amorphous TiO2 with 4.1 OH per nm², H2 adsorbed on a full inhibitor layer of ethanol (bound by EtOH + OH* → C2H5O* + H2O; 4.1 per nm²), 1.46 nm² cell by transition-state theory on r2SCAN+rVV10 (remark: this method missed its lab check on layers' densities and losses; one patch of a glass that a learned potential made) => log10 of the prefactor of molecular desorption in s⁻¹ at 250 °C 12.7, lg(k_des/s⁻¹), molecular desorption, T = 150 °C 12.7, lg(k_des/s⁻¹), molecular desorption, T = 250 °C 12.7, lg(k_des/s⁻¹), molecular desorption, T = 350 °C 12.7, lg(k_des/s⁻¹), molecular desorption, T = 450 °C 12.7